La1 Ni1 Si1 in P-6m2; r2SCAN meta-GGA; plasma frequency 4.12 eV; rms band velocity at the Fermi level 4.31 ×10⁵ m/s; resistivity–mean free path product (ρλ) 13.8 ×10⁻¹⁶ Ω m²; minimum plasma energy ħω_p 2.08 eV; largest principal plasma frequency 4.82 eV; product of resistivity and electron mean free path along the most favourable axis 10.5 ×10⁻¹⁶ Ω m²
CaPt4Au in F-43m; r2SCAN meta-GGA; plasma frequency 4.63 eV; rms band velocity at the Fermi level 3.78 ×10⁵ m/s; resistivity–mean free path product (ρλ) 10.7 ×10⁻¹⁶ Ω m²
Au3Ge2Sb2 in C2/m; r2SCAN meta-GGA; plasma frequency 5.89 eV; rms band velocity at the Fermi level 9.31 ×10⁵ m/s; resistivity–mean free path product (ρλ) 14.0 ×10⁻¹⁶ Ω m²; minimum plasma energy ħω_p 4.08 eV; largest principal plasma frequency 7.43 eV; product of resistivity and electron mean free path along the most favourable axis 9.80 ×10⁻¹⁶ Ω m²
La1 Pd1 Pt1 Sb2 in P4/nmm; r2SCAN meta-GGA; plasma frequency 3.70 eV; rms band velocity at the Fermi level 6.67 ×10⁵ m/s; resistivity–mean free path product (ρλ) 24.9 ×10⁻¹⁶ Ω m²; minimum plasma energy ħω_p 2.35 eV; largest principal plasma frequency 4.22 eV; product of resistivity and electron mean free path along the most favourable axis 19.2 ×10⁻¹⁶ Ω m²
CaPd7Sb2 in I4/mmm; r2SCAN meta-GGA; plasma frequency 4.34 eV; rms band velocity at the Fermi level 6.36 ×10⁵ m/s; resistivity–mean free path product (ρλ) 19.0 ×10⁻¹⁶ Ω m²; minimum plasma energy ħω_p 4.23 eV; largest principal plasma frequency 4.56 eV; product of resistivity and electron mean free path along the most favourable axis 18.2 ×10⁻¹⁶ Ω m²
Ba5La in Cm; r2SCAN meta-GGA; plasma frequency 1.71 eV; rms band velocity at the Fermi level 2.96 ×10⁵ m/s; resistivity–mean free path product (ρλ) 53.8 ×10⁻¹⁶ Ω m²; minimum plasma energy ħω_p 1.05 eV; largest principal plasma frequency 2.42 eV; product of resistivity and electron mean free path along the most favourable axis 28.2 ×10⁻¹⁶ Ω m²
Cu1 Pt6 Zn5 in Immm; r2SCAN meta-GGA; plasma frequency 6.45 eV; rms band velocity at the Fermi level 9.66 ×10⁵ m/s; resistivity–mean free path product (ρλ) 12.0 ×10⁻¹⁶ Ω m²; minimum plasma energy ħω_p 5.80 eV; largest principal plasma frequency 7.54 eV; product of resistivity and electron mean free path along the most favourable axis 9.24 ×10⁻¹⁶ Ω m²
Ag2 Ba1 Ge1 In1 in Imm2; r2SCAN meta-GGA; plasma frequency 4.00 eV; rms band velocity at the Fermi level 5.77 ×10⁵ m/s; resistivity–mean free path product (ρλ) 21.4 ×10⁻¹⁶ Ω m²; minimum plasma energy ħω_p 3.28 eV; largest principal plasma frequency 4.54 eV; product of resistivity and electron mean free path along the most favourable axis 19.6 ×10⁻¹⁶ Ω m²
Pd3 S4 Y1 in Pm-3n; r2SCAN meta-GGA; plasma frequency 2.39 eV; rms band velocity at the Fermi level 2.91 ×10⁵ m/s; resistivity–mean free path product (ρλ) 28.8 ×10⁻¹⁶ Ω m²
Al2 Ce1 Pt2 in P4/nmm; r2SCAN meta-GGA; plasma frequency 3.64 eV; rms band velocity at the Fermi level 3.56 ×10⁵ m/s; resistivity–mean free path product (ρλ) 14.5 ×10⁻¹⁶ Ω m²; minimum plasma energy ħω_p 2.14 eV; largest principal plasma frequency 4.20 eV; product of resistivity and electron mean free path along the most favourable axis 11.2 ×10⁻¹⁶ Ω m²
C2 V3 in R-3c; r2SCAN meta-GGA; plasma frequency 3.65 eV; rms band velocity at the Fermi level 2.67 ×10⁵ m/s; resistivity–mean free path product (ρλ) 10.6 ×10⁻¹⁶ Ω m²; minimum plasma energy ħω_p 2.85 eV; largest principal plasma frequency 4.87 eV; product of resistivity and electron mean free path along the most favourable axis 6.25 ×10⁻¹⁶ Ω m²
W6MoCr in Cmmm; r2SCAN meta-GGA; plasma frequency 5.89 eV; rms band velocity at the Fermi level 7.15 ×10⁵ m/s; resistivity–mean free path product (ρλ) 10.9 ×10⁻¹⁶ Ω m²; minimum plasma energy ħω_p 5.76 eV; largest principal plasma frequency 5.96 eV; product of resistivity and electron mean free path along the most favourable axis 10.6 ×10⁻¹⁶ Ω m²